DFT results

| Formula | Symmetry | Case | Theory | Remark | e²qQ/h of ²⁷Al [MHz] | Voronoi spin population of the atom [electrons] |
|---|---|---|---|---|---|---|
| α-aluminum(III) oxide | No. 167 | H_i-H_i complex, charge -1, spin 1/2, about C1 symmetry, nucleus: Al with 6 O at 1.87 to 2.00 Å and 1 H at 1.91 Å, 1.91 Å from the atom with the most spin | PBEsol on HSE06 geometries | this charge is never the stable one | -2.35 | 0.008 |
| 2H-aluminium nitride | - | Al_i, charge 0, spin 1/2, about Cs symmetry, nucleus: Al with 4 N at 1.87 to 1.91 Å, 2.83 Å from the atom with the most spin | r²SCAN on HSE06 geometries | - | -2.27 | 0.008 |